DFT results

triclinic RbCdBiBrCl5 (P1) was studied in DFT-HSE06, where its energy of mixing from RbCdBiBr6 and RbCdBiCl6 in the P312 structure equals 0.149 meV/atom.